Simulation summary

Calculations on indium(II) sulfide in Pnnm (carriers: holes, level: amset-hse06, length: 16, thickness: 5, oxide: 1, gates: 2, supply: 0.7, off: -8) with HSE06 yield an inverse subthreshold slope of the p-channel FET of 70 mV per decade, a DIBL of the pFET of 55 mV/V, a μ<sub>p</sub> along the channel of 54.6 cm²/Vs and a 1/τ<sub>POP</sub> of channel holes of 94.9 per ps.